First-principles data

r2SCAN on HSE06 geometries run on wurtzite GaN [P63mc], Mg on Ga's site next to a vacancy of Ga, charge -1, spin 3/2, about C1 symmetry, nucleus: Ga with 4 N at 1.89 to 1.96 Å, 1.89 Å from the atom with the most spin (remark: the isotropic part lacks core polarization; in a test radical the isotropic part was over 25% off the all-electron value) finished: isotropic ⁶⁹Ga hyperfine coupling a = -37.9 MHz, axial ⁶⁹Ga hyperfine coupling b (A∥ = a + 2b) = 0.68 MHz